Calculated properties

Compound; Functional; N–H distance in the transition state, breaking bond [Å]; Magnitude of the imaginary vibrational wavenumber at the saddle point, slab kept rigid [1/cm]; q_Bader(ads) at the TS [e]; ZPE correction to the forward barrier [eV]
NH3* → NH2* + H* on the Al-terminated Ni2Al3(10-11) surface; rev-vdW-DF2; 1.51; 1269; -0.87; -0.22
hydrogen loss from adsorbed CNH2 (CNH2* → CNH* + H*) on the Mo/Si-terminated (110) slab of tetragonal MoSi2; rev-vdW-DF2; 1.57; 1052; -1.63; -0.21